{"formula": "Cu₂V₁.₅As₀.₅O₇", "sg": "C2/c", "case": "random substitutional alloy", "xc": "r²SCAN", "E_form [eV per atom]": -1.69}
{"formula": "Sr₂Si₅N₈", "sg": "Pmn2₁", "xc": "r²SCAN", "E_form [eV per atom]": -1.39}
{"formula": "Fe₀.₅Ni₁.₅B", "sg": "I4/mcm", "case": "random substitutional alloy", "xc": "r²SCAN", "E_form [eV per atom]": -0.24}
{"formula": "Ag₂FeF₆", "sg": "C2/m", "xc": "r²SCAN", "E_form [eV per atom]": -1.85}
{"formula": "CaCu", "sg": "P2₁/m", "xc": "r²SCAN", "E_form [eV per atom]": -0.11}
{"formula": "Sr₄V₂O₉", "sg": "P-3c1", "xc": "r²SCAN", "E_form [eV per atom]": -2.87}
{"formula": "SnAsSe3", "sg": "P63mc", "xc": "r2SCAN+rVV10", "E_form [eV per atom]": -0.23}
{"formula": "Sr4Ti4O11", "sg": "Amm2", "xc": "r²SCAN", "E_form [eV per atom]": -3.32}
{"formula": "ZrIn₃", "sg": "I4/mmm", "xc": "r²SCAN", "E_form [eV per atom]": -0.34}
{"formula": "hematite (Fe₂O₃)", "xc": "r2SCAN+U", "E_form [eV per atom]": -1.70, "observed": "formation enthalpy -824.2 kJ/mol (α, 298 K)"}
{"formula": "In2O(PO4)", "sg": "P-1", "xc": "r²SCAN", "E_form [eV per atom]": -2.10}
{"formula": "In₂Se₅", "sg": "Cc", "xc": "r2SCAN+rVV10", "E_form [eV per atom]": -0.46}
{"formula": "Gd₂SBr₂", "sg": "R-3m", "xc": "r2SCAN+rVV10", "E_form [eV per atom]": -2.13}
{"formula": "Sc₂Te₁.₅Se₁.₅", "sg": "Fddd", "case": "random substitutional alloy", "xc": "r2SCAN+rVV10", "E_form [eV per atom]": -1.69}
{"formula": "Fe₀.₅V₁.₅O₃", "sg": "C2/c", "case": "random substitutional alloy", "xc": "r2SCAN+U", "E_form [eV per atom]": -2.30}
{"formula": "Pt₃In₀.₇₅Mn₀.₂₅", "sg": "Pm-3m", "case": "random substitutional alloy", "xc": "r²SCAN", "E_form [eV per atom]": -0.44}
{"formula": "VTiO₃", "sg": "C2/c", "case": "random substitutional alloy", "xc": "r2SCAN+U", "E_form [eV per atom]": -2.85}
{"formula": "Y₄As₃", "sg": "R-3m", "xc": "r2SCAN+rVV10", "E_form [eV per atom]": -1.51}
{"formula": "V1.75Ga0.25O3", "sg": "C2/c", "case": "random alloy", "xc": "r2SCAN+U", "E_form [eV per atom]": -2.46}
{"formula": "MgCdZn₂Te₄", "sg": "I-42m", "xc": "r2SCAN+rVV10", "E_form [eV per atom]": -0.64}
{"formula": "VS₃", "sg": "P2₁/m", "xc": "r2SCAN+rVV10", "E_form [eV per atom]": -0.72}
{"formula": "Mg0.65Zn0.35WO4", "sg": "P2/c", "case": "random alloy", "xc": "r²SCAN", "E_form [eV per atom]": -2.48}
{"formula": "alpha-VO(SO₄)", "xc": "r2SCAN+U+rVV10", "E_form [eV per atom]": -1.90, "observed": "VO(SO4) (phase not stated): formation enthalpy -312.5 kcal/mol (298 K)"}
{"formula": "M-type LuTaO₄", "sg": "C2/c", "xc": "r²SCAN", "E_form [eV per atom]": -3.52}